AM05 gives Al8Au4Pt3Ag [P1, no. 1] (remark: doubtful: it includes the strain energy of another functional's geometry) an energy of mixing from AgAuAl2 and PtAuAl2 in the P-1 structure of -2.380 meV/atom. r2SCAN gives Al8Au4PtAg3 [P1, no. 1] (remark: doubtful: the cell and its end members may not have kept one structure) an energy of mixing from AgAuAl2 and PtAuAl2 in the P-1 structure of 1.414 meV/atom. LDA predicts that Al4Au2PtAg [P21, no. 4] (remark: doubtful: it includes the strain energy of another functional's geometry) has an energy of mixing from AgAuAl2 and PtAuAl2 in the P-1 structure of -10.72 meV/atom.